First-principles data

At the transition-state theory on r²SCAN+rVV10 (no better than guessing on published processes) level, the initial uptake of bis(ethylbenzene)molybdenum after the inhibitor acetic acid (100 Pa; a layer with a one-molecule gap in each cell wherever it stays) on bare W(110) vs. amorphous Si3N4, NH2 and NH densities 4.3 and 4.3 nm⁻² (precursor at 10 Pa) (remark: this method missed its lab check on sticking probabilities; first steps on ideal surfaces, not a film's selectivity; one patch of a glass that a learned potential made; the slab has a lower form; this approach missed its lab check on selectivity; uptake on Si3N4 is rough; uptake on W(110) is rough) shows a log10[uptake rate on W(110) / uptake rate on Si3N4] at 150 °C of -0.9, a log10[uptake rate on W(110) / uptake rate on Si3N4] at 250 °C of -0.7 and a log10[uptake rate on W(110) / uptake rate on Si3N4] at 350 °C of -0.6.